{"formula": "Sc2PC", "sg": "R-3m", "xc": "GGA-PBEsol", "enthalpy of formation [eV per atom]": -0.88}